formula	space group	system	functional	result
copper	Fm-3m	B_i-C_i defect pair, separated by 3.87 Å, 1 host atom adjacent to both, 6 Cu around B, 6 Cu around C, 108-site supercell	DFT (r2SCAN)	V_rel(pair) − ΣV_rel(isolated defects) 0.1 Å³; maximum host-atom displacement 0.31 angstrom; partial charge on boron from Bader analysis -0.27 e; shortest boron-copper distance 1.91 angstrom; partial charge on carbon from Bader analysis -0.96 e; shortest carbon-copper distance 1.88 angstrom
Al	Fm-3m	W-O pair (W on Al's site and interstitial O), 108-site supercell, 3.44 Å apart, sharing 2 host neighbours, O beside 4 Al	DFT (r2SCAN)	V_rel(pair) − ΣV_rel(isolated defects) 0.8 Å³; maximum host-atom displacement 0.18 angstrom; partial charge on tungsten from Bader analysis -3.97 e; shortest tungsten-aluminum distance 2.74 angstrom; offset Δr(W) from the lattice site 0.06 angstrom; partial charge on oxygen from Bader analysis -1.86 e